Calculated properties

According to PBEsol, ordered ZnSe0.2Te0.8(11-20) in R3m (8.5 Å film) has an ionization potential (IP) of 5.27 eV. At the PBE level, a (0 0 1) slab of InScAl2O6 (indium scandium aluminum oxide) in P21/c (7.7 Å film) shows an ionization potential (IP) of 5.95 eV.